Computed values

Formula & Space group & System & Functional & Remark & Theoretical bandgap energy [eV] & experimental value \\
\hline
monoclinic ordered Mg$_{0.75}$Cd$_{0.25}$S$_{0.25}$Se$_{0.25}$Te$_{0.5}$ & Cm, no. 8 & - & HSE06 & - & 2.37 & - \\
rhombohedral ordered AgMg$_{0.5}$Hg$_{0.5}$F$_3$ & R$\bar{3}$, no. 148 & - & HSE06 & - & 3.00 & - \\
BaPdRhGe2 & I-4m2 & - & optB86b-vdW & doubtful: it relaxed to a cell whose proportions differ from the given one's by over 8% & 0.00 & - \\
hexagonal SiC (silicon carbide) & P$\bar{6}$m2, no. 187 & -1% uniaxial strain along [0001] & HSE06 & - & 2.58 & unstrained SiC (α (hexagonal), P63mc): band gap = 3.0 eV \\
trigonal O1 Ti6 & P$\bar{3}$1m, no. 162 & +2% biaxial strain in the (11-20) plane & WC & - & 0.00 & - \\
monoclinic Hf2 Se6 Zr1 & Cm, no. 8 & - & optB88-vdW & - & 0.54 & - \\
Sr4AlGa3O10 & Fmm2 & - & TASK & - & 3.61 & - \\
Ti3Cd & P63/mmc & - & HSE03 & - & 0.00 & - \\
hexagonal GeC (germanium carbide) & P$\bar{6}$m2, no. 187 & -3% biaxial strain in the (0001) plane, other dimensions held & LDA & - & 0.21 & - \\
orthorhombic C1 N1 & Pnnm, no. 58 & +1% biaxial strain in the (010) plane, other dimensions held & PBEsol+D3(BJ) & - & 3.70 & - \\
orthorhombic ordered Ba$_{0.5}$Sr$_{0.5}$Ag$_2$GeSi & Amm2, no. 38 & - & mBEEF & - & 0.00 & - \\
CaAuSb & P63mc & -1.2% uniaxial strain along [1-100] & GAM & - & 0.00 & - \\
orthorhombic MgSiP$_2$ (magnesium silicon phosphide) & Pna2$_1$, no. 33 & - & sX-LDA & - & 2.14 & MgSiP2 (chalcopyrite, I-42d): band gap = 2.03 eV (298 K, pseudodirect, E perpendicular to c, photoconductivity) \\
tetragonal Cu2 Se4 Zn1 Zr1 & I$\bar{4}$2m, no. 121 & +3% shear strain between [001] and [100] & r²SCAN & - & 1.01 & - \\
K2Li4LaAcAs4 & C2/m & +0.5% biaxial strain in the (001) plane & HSE06 & - & 1.49 & - \\
monoclinic CO$_2$ (carbon dioxide) & C2, no. 5 & -2% biaxial strain in the (001) plane & HSE06 & - & 10.15 & - \\
MgZrCo & Cmcm & at 3 GPa & HSE06 & - & 0.00 & - \\
PbZn4SSe4 & R3m & - & evGW0@PBEsol & - & 1.09 & - \\
Li4AgAu3Se4 & C2/m & on the lattice of Li4AgAu3S4 & HLE17 & - & 2.29 & - \\
tetragonal Li1 Mg1 Na1 Se2 & I$\bar{4}$m2, no. 119 & - & vdW-DF-cx & - & 1.88 & - \\
tetragonal Ca1 Mn1 Sn1 & P4/nmm, no. 129 & - & HSE06 & - & 0.44 & - \\
orthorhombic Ba2 Cd2 In1 & Immm, no. 71 & - & HSE06 & - & 0.00 & - \\
monoclinic Br3 Hg1 & C2, no. 5 & - & DD-PBE0 & - & 3.72 & - \\
RbLi2SbBr6 & R-3 & -1.6% biaxial strain in the (0001) plane & DSH & - & 4.99 & - \\
rhombohedral ordered Zr$_{0.75}$Ti$_{0.25}$Se$_2$ & R$\bar{3}$m, no. 166 & - & rVV10 & - & 0.00 & - \\
Ca3Mg3In2 & P-62m & - & r2SCAN+D3(BJ) & - & 0.00 & - \\
monoclinic Zn2Y2Cu2As3P & Cm & (001)-plane biaxial strain: +1% & HSE06 & - & 0.47 & - \\
AgSnF6 & P-1 & +3% biaxial strain in the (001) plane & OFR2 & - & 0.00 & - \\
TiRhCo4 & F-43m & - & PBEsol+DMFT & - & 0.00 & - \\
tetragonal C1 In2 Ru2 Y1 & P4/mmm, no. 123 & - & PBEsol & - & 0.00 & - \\
rhombohedral ordered PbSnSe$_{0.5}$Te$_{1.5}$ & R$\bar{3}$m, no. 166 & - & r2SCAN+rVV10 & - & 0.37 & - \\
rhombohedral C1 Mo1 Ti1 & R$\bar{3}$m, no. 166 & - & HSE06 & - & 0.00 & - \\